Compound, System, Theory, Remark, Mean F–Ga distance (defect F to 3 Ga neighbours) [Å], Total spin magnetic moment [μB]
GaN, "complex of an In-for-Ga substitution and F at an interstitial site (In_Ga–F_i), q = -1, point group Cs", r²SCAN, further local modes may be missing, 2.005, 0